Calculated properties

Crystal	Symmetry	System	Method	DOS near EF (about ±0.4 eV) [states/eV per atom]	Spin polarisation of the electronic states near the Fermi level [%]	M_tot per cell [μB]	Largest local spin magnetic moment μ_spin [μB]
Ni2AlO4	I41/amd	Si(Al), 1/4 substitution	r2SCAN+rVV10	0.399	76.65	13	1.454